crystal & space group & functional & formation energy [eV/atom] \\
\hline
tetragonal Sr$_{3}$TiO$_{5}$ & P4/ncc & r²SCAN & -3.2 \\
monoclinic ordered In$_{0.25}$Ga$_{0.75}$N & Cm & r²SCAN+rVV10 & -0.5 \\
Nd3Fe5O12 & Ia-3d & r²SCAN+U & -2.5 \\
hexagonal copper metasilicate (CuSiO$_{3}$) & P6$_{3}$/m & r²SCAN+U+rVV10 & -2.1 \\
cubic Hf$_{5}$Zr$_{4}$Pt$_{18}$ & F$\bar{4}$3m & r²SCAN & -1.1 \\
hexagonal platinum (Pt) & P6$_{3}$/mmc & LDA & 0.0 \\
rhombohedral Ti$_{2}$CuAl$_{3}$ & R$\bar{3}$m & r²SCAN & -0.4 \\
monoclinic Pt$_{3}$GeO$_{8}$ & C2/m & r²SCAN & -0.9 \\